[PBEsol ΔSCF on r2SCAN+rVV10 geometries] clean Ge(100)-p(2×2) surface with asymmetric dimers, surface Ge atom (bonded to 3 Ge, and to Zr of the adsorbate; 0.4 Å below the adsorbate-free surface's top heavy atom) beside the adsorbed product of the step ZrCp(NMe2)3 → Zr(C5H5)(NMe2)2* + NMe2*, 0.78 nm⁻² coverage (remark: its lab check passed, but had no case like this; a 3p hole stands in for the 3d one; the product may have lower forms): core-level Ge 3d5/2 binding energy (from the vacuum level of the adsorbate-free surface, calibrated to one measured line) = 33.54 eV, core-level Ge 3d5/2 binding-energy shift (relative to the substrate's own line) = -0.28 eV
[PBEsol ΔSCF on r2SCAN+rVV10 geometries] amorphous SiO₂ with a surface OH density of 4.1 nm⁻², Ge atom (in GeH2; bonded to 2 H, and to 2 O of the surface) of the adsorbed product of the step O-H* + O-GeH3* → (O)2GeH2* + H2 (earlier: Ge2H6 binds at O-H and loses GeH3 as GeH4; GeH3 = germyl), 0.69 nm⁻² coverage (remark: its lab check passed, but had no case like this; one small patch, and a learned potential made the glass; the surface is metastable, as it has a lower form; a 3p hole stands in for the 3d one; the product may have lower forms): core-level Ge 3d5/2 binding energy (from the vacuum level of the adsorbate-free surface, calibrated to one measured line) = 37.72 eV
[PBEsol ΔSCF on r2SCAN+rVV10 geometries] (100)-oriented Si₀.₅Ge₀.₅ with a bare surface (tilted dimers, p(2×2) superstructure), surface Ge atom (bonded to Si and 2 Ge, and to Hf of the adsorbate; 0.2 Å below the adsorbate-free surface's top heavy atom) beside intact adsorbed HfCp(NMe2)3, 0.82 nm⁻² coverage (remark: its lab check passed, but had no case like this; one random arrangement of the alloy; partly dissociated, with a bond stretched by over 18%; a 3p hole stands in for the 3d one; at best metastable, as a reacted form is lower): core-level Ge 3d5/2 binding energy (from the vacuum level of the adsorbate-free surface, calibrated to one measured line) = 33.56 eV, core-level Ge 3d5/2 binding-energy shift (relative to the substrate's own line) = -0.36 eV